First-principles data

CH<sub>3</sub>OH* → CH<sub>3</sub>O* + H* on Rh(111) at a MeCp precoverage of 1.9 nm⁻², 1.57 nm² cell by rev-vdW-DF2 (remark: not checked against measurements) -> reaction energy (each species adsorbed separately) -0.16 eV
otherwise H-covered 3C-SiC(001)-2×1, reaction H(g) + SiH3* → SiH2* + H2(g) (abstraction by a radical) at a surface Si atom, a neighbouring Si bears H, 1.52 nm² cell by RPBE//r²SCAN+rVV10 (remark: not checked against measurements) -> reaction energy (from the separated reactants to the separated products) -0.89 eV, reaction energy (from the separated reactants to the adsorbed products, before desorption) -0.89 eV, desorption energy of the gaseous product 0.00 eV
α-cristobalite SiO2(101) with 4.9 single silanols per nm², reaction O-SiH2(NHtBu)* + HCOOH → O-SiH2(O2CH)* + tBuNH2 (co-reactant's ligand exchange; following O-H* + SiH2(NHtBu)2 → O-SiH2(NHtBu)* + tBuNH2; the grafted Si is bonded to one O of the surface), 1.63 nm² cell by rev-vdW-DF2//r²SCAN+rVV10 (remark: not checked against measurements; the by-product is still bonded) -> reaction energy (from the separated reactants to the adsorbed products, before desorption) -0.37 eV, desorption energy of the gaseous product 0.43 eV
the reaction C2H6* → 2 CH3* on Al-terminated Ni2Al3(10-11) by r²SCAN+rVV10//rev-vdW-DF2 (remark: not checked against measurements) -> reaction energy (each species adsorbed separately) -0.96 eV
cleavage of CH<sub>3</sub>CCH* into CH<sub>3</sub>CC* and H* on Al/Cu-terminated η2-CuAl(001) (setting with b shortest and a longest) by RPBE//rev-vdW-DF2 (remark: not checked against measurements) -> reaction energy (each species adsorbed separately) 0.77 eV
CH<sub>3</sub>CH<sub>2</sub>OH(ads) → CH<sub>3</sub>CH<sub>2</sub>O(ads) + H(ads) on the Pt(111) surface by optB88-vdW//rev-vdW-DF2 (remark: not checked against measurements) -> reaction energy (each species adsorbed separately) 0.54 eV
Si(100)-(2×1), with one Cl on each dimer atom, etch step (*O)2(*SiCl)SiCl + Cl(g) → (*O)(*SiCl)SiCl2 + *O• (Cl• breaking the Si-O back bond, from the Si side; O inserted in two of its back bonds), 1.18 nm² cell by r²SCAN+rVV10 (remark: not checked against measurements; other bonds change too; without the halogen atom's spin-orbit coupling) -> reaction energy (from the separated reactants to the product) -2.03 eV
the reaction MoBr4* → MoBr3* + Br* on Si-terminated Mo5Si3(110) by rev-vdW-DF2 (remark: this method puts whole depositions too far uphill) -> reaction energy (each species adsorbed separately) -2.21 eV
elementary step HCHO* → HCO* + H* on PF<sub>3</sub>-covered Mo(110) with 3.6 preadsorbed PF<sub>3</sub> per nm², 1.12 nm² cell by optB88-vdW//rev-vdW-DF2 (remark: not checked against measurements) -> reaction energy (each species adsorbed separately) -0.37 eV
reaction Al(CH3)2* + RuCl4* → Al(CH3)2Cl* + RuCl3* on the Al/Ru-terminated RuAl(110) surface by RPBE//rev-vdW-DF2 (remark: this method puts whole depositions too far uphill) -> reaction energy (each species adsorbed separately) 0.45 eV
reaction ZrCp2Cl2* + H* → ZrCpCl2* + CpH* on Al-terminated D023-ZrAl3(110) by r²SCAN+rVV10//rev-vdW-DF2 (remark: this method puts whole depositions too far uphill) -> reaction energy (each species adsorbed separately) -0.29 eV
reaction Cu(cod)* → Cu* + cod* on Al/Cu-terminated θ-CuAl2(101), cod: 1,5-cyclooctadiene by r²SCAN+rVV10//rev-vdW-DF2 (remark: this method puts whole depositions too far uphill) -> reaction energy (each species adsorbed separately) 0.14 eV